DFT-PBEsol predicts that Li_{Ni} in L11 NiCu (Li doping level: 6.25%) has a lattice parameter along the a axis of 2.475 Å, a lattice constant c of 12.20 Å, a mean dopant-site bond length (CN = 12) of 2.493 Å and a volume change per atom of 0.246 %. DFT-PBE gives the (001) face of tetragonal MgMnGe [#129] (thickness t = 6.4 Å) a magnetization M of 0.75 μB/atom. DFT-r2SCAN predicts that triclinic YInZn₂Si₂N₆ [#1] has a cell volume per atom of 12.1 Å³ per atom. DFT-r2SCAN gives α-zirconium a lattice parameter along the a axis of 3.247 Å and a lattice constant c of 5.151 Å. When it is measured, a = 3.23, c = 5.14 Å (α). DFT-PBE gives the (001) face of orthorhombic MoCr₂Ge₆ [#21] (thickness t = 20.0 Å) (remark: doubtful) a work function φ of 4.37 eV. DFT-PBE gives the (110) face of tetragonal MnFeNi₂ [#99] (thickness t = 3.5 Å) (remark: doubtful) a largest atomic spin magnetic moment of 3.741 μ_B. PET-OMAD-S (machine-learned potential) predicts that tetragonal Ta₂NbW₅C₂N₆ [#107] (remark: doubtful: it relaxed to a cell whose proportions differ from the given one's by over 8%) has a heat of formation of -0.48 eV per atom. DFT-PBEsol predicts that the (010) face of orthorhombic HfTiN [#65] (thickness t = 11.2 Å) has a surface energy γ of 2.85 J m-2.